Computed values

Compound	Space group	Method	Result
NiBi3	Im-3	r2SCAN+rVV10	NN Ni–Bi separation 2.64 angstrom
K2MgV2O7	P42/mnm	r²SCAN	NN V–O separation 1.65 angstrom; NN Mg–O separation 1.96 angstrom; NN K–O separation 2.66 angstrom
Mg3Ga4Al7	C2/m	r²SCAN	NN Ga–Al separation 2.50 angstrom; NN Mg–Ga separation 2.87 angstrom
Pd3InSb2	P21/m	r²SCAN	NN Pd–Sb separation 2.66 angstrom; NN Pd–In separation 2.71 angstrom
EuMg5Bi2Sb2	P-3m1	r2SCAN+rVV10	NN Mg–Sb separation 2.85 angstrom; NN Mg–Bi separation 2.89 angstrom; NN Eu–Sb separation 3.31 angstrom
Zn2PaNpO8	C2/m	r²SCAN	NN Np–O separation 1.84 angstrom; NN Zn–O separation 1.94 angstrom; NN Pa–O separation 2.04 angstrom
HgGeI4	C2/m	r2SCAN+rVV10	NN Ge–I separation 3.00 angstrom; NN Hg–I separation 3.02 angstrom
KGdCu2F8	I422	r2SCAN+U	NN Cu–F separation 1.89 angstrom; NN Gd–F separation 2.32 angstrom; NN K–F separation 2.62 angstrom
AgPdIrO6	P-31c	r²SCAN	NN Ir–O separation 1.92 angstrom; NN Pd–O separation 1.99 angstrom; NN Ag–O separation 2.27 angstrom
Rb2U2Se5	Cmce	r2SCAN+rVV10	NN U–Se separation 2.84 angstrom; NN Rb–Se separation 3.40 angstrom
EuHI	P4/nmm	r2SCAN+rVV10	NN Eu–H separation 2.45 angstrom; NN Eu–I separation 3.33 angstrom
K4(O2)F6	P-1	r²SCAN	smallest oxygen–oxygen separation d_min 1.14 angstrom; NN O–F separation 1.98 angstrom; NN K–F separation 2.57 angstrom